| Compound | Symmetry | System | Theory | Remark | Result |
|---|---|---|---|---|---|
| Hf2CuNi3Al2 | P-4m2 | - | PBEsol | - | bulk modulus K 167 GPa |
| wurtzite AlN | P63mc | +0.5% uniaxial strain along [0001] | MEAM (force field) | - | E_strained − E_unstrained 0.201 meV atom⁻¹; uniaxial tensile stress (negative in compression) 1.232 GPa |
| AlB4P5 | R3m | - | HISS | doubtful | calculated Eg^dir 2.465 eV |
| ordered Cs0.5Rb0.5In0.5Ga0.5O2 | I-4 | at 9 GPa | HSE06 | - | calculated Eg^dir 4.294 eV |
| Pt3Sb | P63/mmc | - | MS-B86bl | - | V/N 16.5 Å3/atom |
| Cr7Ir | I4/mmm | - | PBEsol | doubtful | density of electronic states g(E) within roughly 0.2 eV on either side of the Fermi level 1.050 states/eV per atom; spin polarisation of the electronic states near the Fermi level 24.01 %; highest spin magnetic moment among all atomic sites 0.596 μB |
| SnHg2ZnTe4 | R3m | - | PET-OMat-S (machine-learned potential) | without LO-TO splitting | ω_max(Γ) 154 1/cm |
| HfV2MoO6 | R3 | - | PBEsol | doubtful | softest optical mode frequency at q = 0 (negative if unstable) 112.2 1/cm |
| InGa3Al2Sb6 | Pmm2 | - | r2SCAN | - | polycrystalline longitudinal elastic wave velocity vl 4.297 km s⁻¹; transverse sound velocity vt of the polycrystalline aggregate 2.477 km s⁻¹; Debye temperature from elastic wave velocities 263.2 K |
| B7P2N3Sb2 | R3m | - | PET-MAD-S 1.6 (machine-learned potential) | without LO-TO splitting | ω_max(Γ) 1197 1/cm |
| NiC2N2SeS | Cm | - | PBEsol+DMFT | - | largest screened d-shell local moment in the paramagnetic phase 1.751 μB; max. instantaneous d moment 1.836 μB |
| YZrIn | I4mm | - | HISS | - | V/N 25.6 Å3/atom |
| Ga2NAs | P3m1 | -0.5% biaxial strain in the (0001) plane | PBEsol | - | basal-plane resistivity due to electron-phonon scattering at 300 K 32.93 μΩ-cm; phonon-limited resistivity along the c axis at 300 K 59.23 μΩ-cm; electron-phonon coupling strength λ 0.277; electron mean free path at 300 K 12.20 nm |
| Cu2CdSiS2Te2 | C2 | - | PBEsol | - | calculated Eg 0.60 eV |
| KNa2AsS4 | I-42m | - | PBEsol | - | formation energy from the elements -0.80 eV/atom |
| SrAuIn2Ge | I4mm | +1% uniaxial strain along [110], other dimensions held | PET-OMat-S (machine-learned potential) | without LO-TO splitting | ω_max(Γ) 179 1/cm |